hexagonal sodium phosphide(101̄0) surface, 4.3 Å thin film by HSEsol → conduction band minimum below the vacuum level 2.01 eV
ThCs₂I₆(0001) surface (space group P3̄m1, trigonal), 13.7 Å thin film by HISS → conduction band minimum below the vacuum level 2.41 eV
Cd2Zn3Se5 (space group I-4m2), (100) surface, 6.1 Å film by LDA → conduction band minimum below the vacuum level 4.19 eV
Zn₂HgS₃(112̄0) surface (space group R3m, rhombohedral), 7.8 Å thin film by mBEEF → conduction band minimum below the vacuum level 4.23 eV
KIBr2 (space group R-3m), (11-20) surface, 7.9 Å film by PBEsol → conduction band minimum below the vacuum level 3.84 eV
TiSi₃C₄(010) surface (space group Cm, monoclinic), 4.7 Å thin film by PBEsol → conduction band minimum below the vacuum level 4.55 eV
AlGa₄N₂As₃(112̄0) surface (space group R3m, rhombohedral), 7.3 Å thin film by LDA → conduction band minimum below the vacuum level 4.22 eV
CdKRbO₂(110) surface (space group I4mm, tetragonal), 8.5 Å thin film by PBEsol → conduction band minimum below the vacuum level 2.17 eV